1. Pb3GeO (space group Pm-3m): r²SCAN volume per atom 24.7 Å³ per atom
2. Zr₃MgC (space group Pm3̄m): SCAN volume per atom 19.3 Å³ per atom
3. GaInB₂As₄ (space group Cm), at 5 GPa: DFT-LDA volume per atom 17.5 Å³ per atom
4. TiNb5Si3 (space group R3): r²SCAN volume per atom 17.6 Å³ per atom